Calculated properties

PBEsol run on a single W adatom on W(110) under 3% of biaxial tension (remark: the same calculation in r2SCAN+rVV10 missed its lab check on metal adatoms) finished: adsorption energy from the free atom (negative if bound) = -7.901 eV
PBEsol run on a single Mo adatom on Cu(111) under 1.5% of biaxial compression (remark: the same calculation in r2SCAN+rVV10 missed its lab check on metal adatoms) finished: adsorption energy from the free atom (negative if bound) = -2.854 eV
RPBE run on Ru adatom on Pt(100) (remark: the same calculation in r2SCAN+rVV10 missed its lab check on metal adatoms) finished: adsorption energy from the free atom (negative if bound) = -4.926 eV
r2SCAN+rVV10 run on single Cu adatom on the Co(0001) surface alloy with 25 at.% Cr in the outermost layer (remark: this method missed its lab check on metal adatoms; the added element's arrangement is assumed) finished: adsorption energy from the free atom (negative if bound) = -3.648 eV
r2SCAN+rVV10 run on Zn adatom on Ta(110) (remark: this method missed its lab check on metal adatoms) finished: adsorption energy from the free atom (negative if bound) = -2.013 eV
RPBE run on one Al atom adsorbed on the Ta-terminated side of a clean θ-TaN(0001) slab (remark: the same calculation in r2SCAN+rVV10 missed its lab check on metal adatoms) finished: adsorption energy from the free atom (negative if bound) = -3.454 eV
r2SCAN+rVV10 run on Mo/Pt(2 ML)/Ru(0001) (single adatom, pseudomorphic film) (remark: this method missed its lab check on metal adatoms; the adatom is metastable, as it's lower once it enters or rearranges the surface; functionals disagree on its spin; the added element's arrangement is assumed) finished: adsorption energy from the free atom (negative if bound) = -4.128 eV
RPBE run on a single W adatom on Al(111) (remark: the same calculation in r2SCAN+rVV10 missed its lab check on metal adatoms; functionals disagree on its spin) finished: adsorption energy from the free atom (negative if bound) = -3.616 eV
PBEsol run on a single Rh adatom on one layer of pseudomorphic Ir on Rh(111) (remark: the same calculation in r2SCAN+rVV10 missed its lab check on metal adatoms; the added element's arrangement is assumed) finished: adsorption energy from the free atom (negative if bound) = -5.309 eV
RPBE run on individual Ir ad-atom on Ir(111) whose topmost layer has one in four atoms replaced by Mg (remark: the same calculation in r2SCAN+rVV10 missed its lab check on metal adatoms; the added element's arrangement is assumed) finished: adsorption energy from the free atom (negative if bound) = -5.465 eV
rev-vdW-DF2 run on single Si adatom on bare C54-TiSi2(001) (remark: not checked against measurements; the thin slab distorts; the surface is metastable, as it has a lower form) finished: adsorption energy from the free atom (negative if bound) = -5.011 eV
HSE06+D3(BJ)//r2SCAN+rVV10 run on adsorbed Ir monomer on fully Cl-capped Si(111) (one Cl per topmost Si) (remark: the same calculation in r2SCAN+rVV10 missed its lab check on metal adatoms; it lies within the top layers, so is no ordinary adatom; may depend on the cell and k-mesh) finished: adsorption energy from the free atom (negative if bound) = -5.409 eV
r2SCAN+rVV10 run on single Cu adatom on one layer of pseudomorphic Pd on Mo(110) (remark: this method missed its lab check on metal adatoms; the added element's arrangement is assumed) finished: adsorption energy from the free atom (negative if bound) = -3.157 eV
HSE06+D3(BJ)//r2SCAN+rVV10 run on single W adatom on monolayer h-BN (remark: the same calculation in r2SCAN+rVV10 missed its lab check on metal adatoms) finished: adsorption energy from the free atom (negative if bound) = -0.442 eV
rev-vdW-DF2 run on a single Zn adatom on bare α-quartz SiO2(0001), closed by siloxane bridges (remark: the same calculation in r2SCAN+rVV10 missed its lab check on metal adatoms) finished: adsorption energy from the free atom (negative if bound) = -0.100 eV
rev-vdW-DF2 run on single Mo adatom on clean tetragonal W2N(001) (β-Mo2N structure) (remark: the same calculation in r2SCAN+rVV10 missed its lab check on metal adatoms; the adatom is metastable, as it's lower once it enters or rearranges the surface; the surface is metastable, as it has a lower form) finished: adsorption energy from the free atom (negative if bound) = -4.952 eV
HSE06+D3(BJ)//r2SCAN+rVV10 run on a single Ge adatom on monolayer MoS2 (remark: not checked against measurements; functionals disagree on its spin) finished: adsorption energy from the free atom (negative if bound) = -1.444 eV